crystal	system	theory	charge on Mo in the first product from Hirshfeld population analysis [e]	new C–O bond length in the second product [Å]	second-product Mayer bond order for the newly created C–O bond	Hirshfeld partial charge q(C) in the second product [e]
the gas-phase oxygen transfer MoO2(acac)2 + CO → MoO(acac)2 + CO2	acac: acetylacetonate	ωB97X-D3(BJ)	0.67	1.16	2.11	0.35